Computed values

[SevenNet-l3i5+D3(BJ) (machine-learned potential)] In3AlP2Sb2 in R3m, No. 160, +0.5% uniaxial strain along [11-20]: atomic volume = 28.5 A^3/atom
[DFT-LDA] calcite-type cobalt(II) carbonate, spins ferromagnetic: magnetic moment = 0.60 Bohr magnetons per atom
[PBE0@PBE] ZrAsBr, sheet, +2.4% uniaxial strain in its plane, at right angles to a shortest lattice vector: computed E_gap = 2.98 eV
[MACE-MPA-0 (machine-learned potential)] TiSnSi2O8 in Pmmm, No. 47 (remark: without LO-TO splitting): highest optical phonon frequency at Γ = 866 cm^-1
[DFT-LDA] ordered Sc0.5In0.5N in R-3m, No. 166: a = 3.227 Å, cell parameter along the c axis = 15.43 Å, ρ = 6.724 g cm⁻³, mean nearest-neighbor separation = 2.246 Å
[MACE-MPA-0 (machine-learned potential)] cubic cesium lead trifluoride in Pm-3m, No. 221, -0.75% biaxial strain in the (001) plane (remark: without LO-TO splitting): highest optical phonon frequency at Γ = 157 cm^-1
[r²SCAN] CsFeW2O8 in P-3c1: maximum local spin moment = 4.200 μ_B
[GGA-PBEsol] Li2RhAl in F-43m, No. 216, +3.6% uniaxial strain along [110], other dimensions held: density of states N(E) averaged over approximately EF ± 0.2 eV = 0.339 states/eV per atom, mean carrier speed at the Fermi energy = 7.589 10⁵ m/s, uniaxial stress (tension positive) = 5.300 GPa
[RPBE] Ga3NPAs in P3m1, No. 156: density of states N(E) averaged over approximately EF ± 0.2 eV = 0.087 states/eV per atom
[PET-OMAD-S (machine-learned potential)] PbSiCSn in Pmm2 (remark: without LO-TO splitting): highest optical phonon frequency at Γ = 834 cm^-1
[GGA-PBE] thortveitite-type indium germanate: computed E_gap = 1.76 eV [experimental value: band gap 4.43 eV]
[GGA-PBE] Li16Ta2N8O in R-3, No. 148, +0.75% biaxial strain in the (0001) plane: atomic volume = 9.8 A^3/atom